## Rh16PbGe11Si4 [Cm]
HSE results
density of states within about 0.4 eV of the Fermi level: 0.328 states/eV per atom

## Ti5In3 [Cmmm, No. 65]
HSE results
density of states within about 0.4 eV of the Fermi level: 0.762 states/eV per atom

## MgV2O4 [I41/amd, No. 141], Ag on the Mg site, 1 in 4
GGA-PBEsol results
remark: not the ground state
density of states within about 0.4 eV of the Fermi level: 0.635 states/eV per atom
spin polarisation near the Fermi level: 77.77 %
net spin moment of the cell: 14.52 μB
largest spin moment on one atom: 1.462 μB

## Mo2P3 [P-6m2, No. 187], Te on the P site (6-fold site), 1 in 21
GGA-PBEsol results
density of states within about 0.4 eV of the Fermi level: 0.280 states/eV per atom